First-principles data

- bare Cu(111) surface, reaction HfCp(NMe2)3 → C11H22HfN3* + H* (by C-H scission; HfCp(NMe2)3 = (cyclopentadienyl)tris(dimethylamido)hafnium) at a full inhibitor layer of butanethiol (bound by BuSH → C4H9S* + ½ H2; 6.1 per nm²), less one molecule per cell,, simulation cell cross-section 1.48 nm²: r2SCAN+rVV10 (remark: a surface atom is drawn up, over an unknown barrier; an unconfirmed saddle) q<sub>Bader</sub> of the reacting Cu atom at the transition state 0.47 e, q<sub>Bader</sub> of the reacting C atom at the transition state 0.55 e, q<sub>Bader</sub> of the reacting H atom at the transition state -0.33 e